Computed values

We ran hybrid DFT (HSE06) on Nb on Al's site in alpha-Al2O3 [R-3c] (charge +1, spin 1/2, about C1 symmetry, nucleus: O with 3 Al at 1.86 to 2.03 Å and 1 Nb at 2.09 Å, 2.09 Å from the atom with the most spin) and found that its oxygen-17 hyperfine interaction tensor eigenvalue closest to zero is 0.76 MHz, its oxygen-17 hyperfine interaction tensor eigenvalue with the middle absolute value is 1.29 MHz, its largest-magnitude principal value of the ¹⁷O hyperfine tensor is -12.6 MHz and its core contribution to the ¹⁷O Fermi contact term is 2.29 MHz.
When an ordered monolayer of the aminosilane C10H16F9NSi (O-H* + R-SiMe2(NMe2) → O-SiMe2R* + HNMe2, R = 1H,1H,2H,2H-perfluorohexyl) on fully OH-capped 4H-SiC(0001) surface, one OH per topmost Si is calculated with rev-vdW-DF2 (remark: not checked against measurements; on the hexagonally stacked one of this polytype's two terraces; a small difference, which magnifies errors), the grafting energy per additional molecule between grafting densities of 2.04 and 2.44 nm⁻² (negative = favourable) is 0.6 eV and the grafting energy per additional molecule between grafting densities of 2.44 and 3.05 nm⁻² (negative = favourable) is -0.7 eV.
When the germanium–copper complex (Ge_Si–Cu_i) in low quartz (SiO2) (charge +2, spin 1/2, about C1 symmetry, nucleus: O with 1 Si at 1.68 Å, 1 Ge at 1.81 Å and 1 Cu at 1.88 Å, 1.88 Å from the atom with the most spin) is calculated with r2SCAN on HSE06 geometries, the ¹⁷O nuclear quadrupole coupling e²Qq/h is 5.79 MHz and the spin density integrated over the atom's Voronoi cell is 0.074 electrons.
When amorphous Ti47N33O20 with one Ti atom replaced by Re (mean over sites) is calculated with PBEsol on r2SCAN geometries (remark: not checked against measurements; a learned potential made the glass; the electronic state varies in some hops; sites were chosen for an easy hop of the host's atom), the migration energy for exchange with a neighbouring Ti vacancy is 1.81 eV and the relative activation energy for vacancy hopping vs Ti (barrier difference less binding) is 0.80 eV.
When gaseous C3H6 (name: propene) is calculated with G0W0@ωB97X-D3(BJ)//ωB97X-D3(BJ), the binding energy of occupied level 7 counted down from the HOMO, degenerate levels counted once is 18.8 eV.
We ran BEEF-vdW on rev-vdW-DF2 geometries on an ordered monolayer of the carboxylic acid C13H10O2 (R-COOH → RCOO* + H*, R = biphenyl-4-yl, H* on a surface anion) on unmodified ZrO2(-111) in the monoclinic phase (2.25 molecules per nm², 1 per cell) (remark: this kind of calculation missed its lab check; such changes were mostly too negative) and found that its ΔWF upon coating (vacuum-level offset, band bending not included) is -1.04 eV.
We ran HSE06 on r2SCAN geometries on bulk CdTe (F-43m) in which 6.25% of the tellurium sites are occupied by phosphorus (impurity density 9.0×10²⁰ cm⁻³) (periodic array of neutral dopants, at the undoped r2SCAN+rVV10 lattice, no spin-orbit coupling) (remark: this method missed its lab check) and found that its doping-induced increase in optical bandgap is 0.305 eV, its m*_opt (holes) is 0.618 m_e and its plasma energy Ep without background dielectric screening is 1.42 eV.
We ran PBEsol ΔSCF on r2SCAN geometries on the beryllium–nitrogen complex (Be_Ga–N_As) in GaAs (charge -1, atom: Be with 1 N at 1.77 Å and 3 As at 2.43 to 2.44 Å, part of the defect) (remark: such values missed their lab check, which had only other elements; one k-point can split like atoms by about 0.3 eV; less sure, as charge may have moved towards the hole) and found that its Be 1s core-level binding energy shift relative to substitutional Be on the Ga site in charge state -1 is 0.76 eV.
When planar-constrained hexagonal h-AlN with 16.7% of the cations replaced by Mg and 16.7% by Hf (clamped to the wurtzite phase's (0001) plane at -2% biaxial strain, one quasi-random Al32Mg8Hf8N48 cell) is calculated with r2SCAN+rVV10 (remark: not checked against measurements), the a-axis lattice parameter is 3.171 Å and the c lattice parameter is 4.627 Å.
When a Ga DB (N_3 back-bonds) with added Cl, SiO2 on polar GaN, near-interface (0.6 Å into the GaN from interface 1, the Ga face, (0001), of GaN against SiO2) is calculated with TASK (remark: one site in one model; shallow levels aren't counted; a lower structure may be missing; the passivant doesn't stay bonded at the defect; the defect moves or rebonds away from this site), the thermodynamically stable charge state for EF at the GaN valence band maximum is 0.00 e and the stable charge state at the CBM of GaN is -1 e.
We ran DFT (r2SCAN) on a Si3≡Si• dangling bond near the HfSiO4/Si(001) interface (0.6 Å into the Si from interface 1, the upper (001) face of Si against HfSiO4, total charge 0, reaction: Si-H + HF → Si-F + H2) (remark: one path at one site in one model; only H's modes are counted, with one too many at the saddle; not checked against measurements) and found that its vibrational zero-point term in the forward activation barrier for ¹H is -0.108 eV, its ZPE(TS) − ZPE(initial state), D isotope is -0.076 eV, its ZPE(transition state) − ZPE(final state) for hydrogen is 0.016 eV, its zero-point energy correction to the reverse barrier for deuterium is 0.011 eV, its ZPE correction to the reaction energy (H) is -0.124 eV and its difference in zero-point energy between products and reactants, with deuterium is -0.088 eV.
When a lone Zn adatom at a step of Ir(100) whose edge runs along a close-packed row is calculated with RPBE, the step-foot site energy referenced to the terrace is -0.116 eV.
We ran DFT (PBEsol) on Cr-doped Σ3 (111)[1-10] symmetric tilt grain boundary of fcc Cu (one solute atom per 0.66 nm²) (remark: only its sign in r2SCAN was checked against measurements) and found that its Rice-Wang strengthening energy per solute atom (positive = strengthening, negative = embrittling), solute in its most stable site on either fracture surface is 0.05 eV.
We ran RPBE on rescaled r2SCAN geometries on the V_Si–B complex in cubic Mo3Si [Pm-3n] (B next to 12 Mo) (remark: not checked against measurements) and found that its vacancy trapping energy of interstitial boron neglecting zero-point energy (positive when trapping is favorable) is 4.82 eV and its vacancy trap binding energy for the boron interstitial (attraction positive, r2SCAN ZPVE included) is 4.89 eV.
We ran transition-state theory with Eckart tunneling on ωB97M-V//ωB97X-D3(BJ) on Al(N(CH3)2)3 + NH2 → Al(CH3NCH2)(N(CH3)2)2 + NH3 (gas-phase abstraction) (remark: in ωB97M-V at 300 °C it's limited by collisions, so only an upper bound; overstated, as the saddle lies below the reactants) and found that its log10 of the fraction of collisions leading to reaction at 100 °C (high-pressure limit) is 0.0, its log10 of the fraction of collisions leading to reaction at 200 °C (high-pressure limit) is 0.0, its log10 of the fraction of collisions leading to reaction at 300 °C (high-pressure limit) is 0.0 and its log10 of the fraction of collisions leading to reaction at 400 °C (high-pressure limit) is 0.0.
We ran r2SCAN+rVV10 on I/Si(100), coverage 3.4 I nm⁻², adsorbed on the clean p(2×2) buckled-dimer reconstruction (1.18 nm² cell) (remark: from a provisional projection) and found that its ⟨ICOHP⟩ of intact Si–Si back bonds, before modification, surface Si sites taking up 1 added I is -5.59 eV and its mean ICOHP of remaining silicon–silicon back bonds after the modification at surface Si attached to 1 added I is -5.22 eV.
We ran DD-RSH-CAM on sulfur-site carbon in cubic ordered ZnSe0.25S0.75 [P-43m] (an ordered alloy) and found that its ZPL (e⁻ capture at q = 0) is 2.22 eV, its reorganization energy for electron capture by the q = 0 defect is 0.68 eV, its mean energy of the phonons coupled to electron capture by a center of charge 0 is 23 meV, its lower-bound estimate of the Huang–Rhys parameter S for electron trapping in charge state 0 is 29.0, its configuration-coordinate crossing-point barrier for electron capture by the 0 charge state is 0.88 eV and its emission peak energy for radiative electron capture in charge state 0 is 1.54 eV.
When the nitrogen interstitial in ordered Hf0.5Zr0.5O2 [P2_1] (an ordered alloy, with the pure elements as reservoirs) is calculated with hybrid DFT (HSE06) (remark: a lower state may be missing; not checked against measurements), the q minimizing the formation energy E_f(q) at EF = Eg/2 above the VBM is -1 e.
We ran HSE06 on r2SCAN geometries on an In atom (bonded to 5 O; to 6 O without the defect; 3.70 Å from the defect) at an O vacancy holding two H (charge +2; as one H on metal and a hydroxyl; the missing O was bonded to 1 In, 2 Ga and 1 Zn; nearest metals Ga at 1.7 Å, Zn at 2.0 Å, In at 2.2 Å, Ga at 2.9 Å and In at 3.8 Å) in amorphous In-Ga-Zn oxide (In:Ga:Zn = 2:1:1) (remark: such values missed their lab check, which had only other elements; a learned potential made the glass) and found that its C_Q (e²qQ/h) of ¹¹⁵In is 256 MHz.
When a surface Ti atom (bonded to H and 5 N; level with the adsorbate-free surface's top heavy atom) beside reacted BuPO3H2 (split into C4H10O3P (on Ti) and H (on Ti)) on clean TiN(100) surface (coverage 0.56 per nm²) is calculated with PBEsol ΔSCF on r2SCAN+rVV10 geometries (remark: its lab check passed, but had no case like this; other products may be lower), the Ti 2p3/2 binding energy shift relative to the substrate peak is 0.11 eV.
When diamond (space group Fd-3m) doped with 1.56 at.% substitutional germanium on carbon sites (2.8×10²¹ atoms/cm³) (periodic array of neutral dopants, at the undoped r2SCAN lattice, no spin-orbit coupling) is calculated with HSE06 on r2SCAN geometries (remark: not checked against measurements), the doping-induced shift of the lowest sublevel of the split valence band edge is -1.753 eV, the VBM spectral weight (lowest split component) is 8 %, the doping shift ΔEv of the second-lowest-energy component of the split VB edge is 0.208 eV and the VBM spectral weight (second split component from the bottom) is 89 %.
We ran r2SCAN+rVV10 on ferroelectric t-BaTiO3(001) (P4mm) between (001)-oriented platinum plates with no voltage across them (17 cation planes thick, ending in TiO2, fcc Pt strained to fit the film, abrupt single-domain model, with Al in place of all the outermost cations at its top interface, polarized toward the top interface, reached by spontaneous reversal from the opposite polarity, at the interface that the polarization points away from) (remark: not checked against measurements) and found that its distance along the interface normal from the film's last cations to the 1st electrode layer is 2.14 Å, its out-of-plane buckling of the electrode's atomic layer adjacent to the film is 0.00 Å, its Bader charge per unit area of the electrode half nearer the interface is 0.36 e/nm², its mean Bader charge on the outermost oxygen atoms of the film is -1.14 e and its furthest extent of the film's oxygen beyond its last cation layer towards the electrode is 0.03 Å.
When the aqueous SiH(GeH3)2-OH + HF reaction (Si–O cleavage, SiGe cluster model) (3 further explicit waters, etchant at 1 mol/L, associative path) is calculated with r2SCAN-D4/SMD//B3LYP-D4 (remark: this method missed its lab check; the change with temperature is unreliable), the log10 of the Eyring rate constant per bond (s⁻¹) at 80 °C and 1 M etchant is 3.8.
We ran DFT (r2SCAN) on an O atom (bonded to 3 In and 1 Zn; 3.33 Å from the defect) at an O vacancy (charge 0; the missing O was bonded to 2 In and 1 Ga; nearest metals Ga at 1.6 Å, In at 1.8 Å, In at 2.5 Å, In at 3.3 Å and In at 3.5 Å) in amorphous phase of In-Ga-Zn-O with 4:1:1 cation stoichiometry (remark: such values missed their lab check; a learned potential made the glass; the sign means little, as η is near 1) and found that its ¹⁷O QCC (C_Q) is 2.36 MHz and its quadrupolar asymmetry parameter ηQ is 0.97.
When the band of the S-H stretch of hydrogen-bonded SH2 bonded to Zn (one mode per cell) at the reacting site after the step S-H* + HfCl4 → S-HfCl3* + HCl on zinc-blende ZnS(110), with one H2S for each top Zn, a third of them split into SH and H (1.2 nm² cell) is calculated with rev-vdW-DF2 (remark: not checked against measurements; the product may have lower forms), the infrared intensity per cell for polarization perpendicular to the surface is 30 km/mol.
When a surface N atom (bonded to H and 2 Si; donating an H bond to N; level with the adsorbate-free surface's top heavy atom) beside reacted acetylacetone (enol) (split into C5H7O2 (on Si) and H (on N)) on β-Si3N4 (10-10) surface without adsorbates (coverage 0.76 per nm²) is calculated with HSE06 ΔSCF on r2SCAN+rVV10 geometries (remark: its lab check passed, but had no case like this; other products may be lower), the EB(N 1s) (adsorbate-free surface E_vac = 0, calibrated to one experimental line) is 403.22 eV and the N 1s binding energy shift relative to the substrate peak is -0.36 eV.
We ran binary-encounter-Bethe (BEB) theory on G0W0 levels//ωB97X-D3(BJ) on gaseous Cu(acac)(N2) (name: (acetylacetonato)(dinitrogen)copper) (remark: not checked against measurements) and found that its ionization rate constant Kiz for Maxwellian electrons at Te = 2 eV is 6.9e-16 m³/s, its ionization rate constant Kiz for Maxwellian electrons at Te = 3 eV is 4.7e-15 m³/s, its ionization rate constant Kiz for Maxwellian electrons at Te = 5 eV is 2.8e-14 m³/s and its ionization rate constant Kiz for Maxwellian electrons at Te = 10 eV is 1.4e-13 m³/s.
When an O atom (bonded to 3 Ga at 1.87 to 1.88 Å) in amorphous Ga-Zn oxide (Ga:Zn = 2:1) (defect-free, quenched sample 3) is calculated with HSE06 on r2SCAN geometries (remark: such values missed their lab check; a learned potential made the glass), the ¹⁷O QCC (C_Q) is 5.42 MHz.
When the reaction Rh(C2H4)2(acac)* → Rh(C2H4)2* + acac* on Rh(111) precovered with 5.7 NH per nm² (1.57 nm² cell, acac: acetylacetonate) is calculated with harmonic transition-state theory on r2SCAN+rVV10//rev-vdW-DF2 (remark: the same calculation in rev-vdW-DF2 missed its lab check on clean surfaces' barriers; the barrier may be far too high, as the path may not begin at the reactant's lowest pose; any barrier to entering the layer is left out; the slab's lower magnetic state isn't used; may be too fast, as any rise to the separated fragments isn't counted), the log10 of the reactive sticking coefficient at 300 °C, neglecting site blocking by the layer is -0.2.
When gaseous Ge(OH)(dmamp) (name: (1-dimethylamino-2-methyl-2-propoxo)(hydroxo)germanium) is calculated with G0W0@ωB97X-D3(BJ)//ωB97X-D3(BJ), the binding energy of occupied level 13 counted down from the HOMO, degenerate levels counted once is 14.9 eV, the binding energy of occupied level 14 counted down from the HOMO, degenerate levels counted once is 14.9 eV, the binding energy of occupied level 15 counted down from the HOMO, degenerate levels counted once is 15.2 eV, the binding energy of occupied level 16 counted down from the HOMO, degenerate levels counted once is 15.9 eV, the binding energy of occupied level 17 counted down from the HOMO, degenerate levels counted once is 16.7 eV and the binding energy of occupied level 18 counted down from the HOMO, degenerate levels counted once is 17.8 eV.
When an O atom (bonded to 1 In and 3 Zn; 2.70 Å from the defect) at an O vacancy (charge +2; the missing O was bonded to 2 In and 2 Zn; nearest metals Zn at 2.3 Å, Zn at 2.4 Å, In at 2.5 Å, In at 2.6 Å and Zn at 2.9 Å) in amorphous In-Zn oxide (In:Zn = 1:3) is calculated with DFT (r2SCAN) (remark: not checked against measurements; a learned potential made the glass; without the cell's charged background, about 0.2 eV higher per unit of positive charge; with the core hole its sign may differ), the ΔEB(O 1s, initial state) with respect to the pristine-film O average is 0.45 eV and the initial-state O 1s core-level shift (CLS) from the same atom's binding energy in the pristine structure is 0.53 eV.
When the SiF2-Si bond along an edge of a ten-atom silicon cage with H caps, as on Si(100), under aqueous H2O2/NH3 oxidation (3 further explicit waters, etchant at 1 mol/L, its parts already together, an alternative to the lowest path found, multistep oxidation) is calculated with ωB97M-V/SMD//B3LYP-D4 (remark: this method missed its lab check), the ΔG‡ at 25 °C (maximum rise in G from the reactants or any prior minimum) is 34.6 kJ mol⁻¹.